| compound | space group | system | method | remark | result | measured |
|---|---|---|---|---|---|---|
| GaAl4P5 (100) | Imm2 | 7.8 Å film | DFT-r2SCAN | - | E_vac − E_CBM 4.19 eV | - |
| Hf3ZrN4 | C2/m | - | DFT-r2SCAN | - | separation of the closest pair of atoms 2.231 Å | - |
| TiVMo2S8 | P-1 | - | DFT (LDA) | - | density of states N(E) averaged over approximately E_F ± 0.4 eV 0.614 states/eV per atom; largest local magnetic moment (spin contribution) 0.001 μ_B | - |
| boron phosphide | P6_3/mmc | 2D slab, 3 layers | rev-vdW-DF2 | - | energy of cleavage 0.41 J m⁻² | - |
| β-gallium(III) oxide (100) | C2/m | 18.2 Å film | DFT-PBE | - | average nearest-neighbor distance 1.888 Å; extent of the slab's atomic coordinates along the surface normal 16.27 Å; separation of the closest pair of atoms 1.849 Å | - |
| ZrTiTeSe3 | - | 2D slab | r²SCAN+SOC | - | work function Φ 5.17 eV | - |
| ZrPtGe2 (010) | Pmn2_1 | 18.6 Å film | DFT-PBE | doubtful: it includes the strain energy of another functional's geometry | specific surface energy 1.08 J m⁻² | - |
| Mo3InSe3 | P6_3/m | - | DFT-r2SCAN | - | unit-cell parameter a 9.055 Å; cell parameter along the c axis 4.494 Å | a = 8.881 Å |
| BVS4 (100) | I-4 | 10.1 Å film | DFT-PBE | - | E_vac − E_VBM 5.24 eV | - |
| hafnia (001) | Pbca | 5.0 Å film | MS2 | doubtful: it includes the strain energy of another functional's geometry | specific surface energy 1.70 J m⁻² | - |
| zirconium silicon sulfide (100) | P4/nmm | 12.4 Å film | DFT-PBE | - | specific surface energy 1.56 J m⁻² | - |
| lithium chloride | - | (10-10)-oriented film, about 14 Å thick, with Br for the outermost Cl | revPBE+D3(BJ) | - | E_vac − E_CBM 1.44 eV | - |
| LaTaO4 | C2/c | - | DFT-r2SCAN | - | calculated band gap 4.63 eV | - |
| CdPSe3 | R-3 | - | optB88-vdW | - | E_form -0.31 eV atom⁻¹ | - |
| ZrTiSi4 | Amm2 | neutral Ti_Zr, 30-atom cell, from the pure elements | MACE-MPA-0 (machine-learned potential) | - | E_form 0.39 eV | - |
| K2TaNbO6 | Fm-3m | Na_K, 1 in 8 | DFT-r2SCAN | doubtful: the cell's symmetry or starting geometry may have kept it from a lower structure | energy of substitution 0.24 eV | - |